Formula  Space group  Method  Remark  Result
Sn2InSbTe5  #36  r2SCAN-L  -  mh* (harmonic average over directions) 0.374 m₀
Sc2Ag2Cr3WO16  P-4m2  GGA-PBEsol  -  mh* (harmonic average over directions) 2.188 m₀; excess enthalpy over a mechanical mixture of I-4m2 ScAgCr2O8 and I-4m2 ScAgW2O8 -16.91 meV atom⁻¹
InGaB4As6  Cm  SCAN+rVV10  -  mh* (harmonic average over directions) 0.211 m₀
Hf2Pt2InSb  #122  DFT-LDA  -  mh* (harmonic average over directions) 0.489 m₀
Cs3RbSc4S8  R3m  r2SCAN+rVV10  doubtful  mh* (harmonic average over directions) 0.589 m₀
Rb2CuAuIBr5  #42  GGA-PBEsol  -  mh* (harmonic average over directions) 0.244 m₀
RbLiCd3O4  #8  GAM  -  mh* (harmonic average over directions) 0.986 m₀
RbHg2InTe4  #23  rev-vdW-DF2  -  mh* (harmonic average over directions) 1.224 m₀
Ba4Cd4P4BrCl3  #160  r2SCAN+D3(BJ)  doubtful  mh* (harmonic average over directions) 0.385 m₀
Cd5SeTe4  #119  PBEsol+D3  -  mh* (harmonic average over directions) 0.144 m₀
Ag4CuAuV2Te8  #119  GGA-PBEsol  -  mh* (harmonic average over directions) 0.385 m₀; median energy of optical excitations 2.568 eV; excess enthalpy over a mechanical mixture of P-42m Ag2CuVTe4 and P-42m Ag2AuVTe4 1.429 meV atom⁻¹
MgY2GeO6  #148  r2SCAN+rVV10  doubtful  mh* (harmonic average over directions) 1.149 m₀
InGeTe3  #162  HSE06+D3(BJ)  doubtful  mh* (harmonic average over directions) 0.290 m₀
SrPdF6  #166  r²SCAN  doubtful  mh* (harmonic average over directions) 4.506 m₀
Cs2ThI2Br4  #139  GGA-PBEsol  doubtful  mh* (harmonic average over directions) 1.151 m₀
Ba2Cu2O3  #12  GGA-PBEsol  doubtful  mh* (harmonic average over directions) 3.713 m₀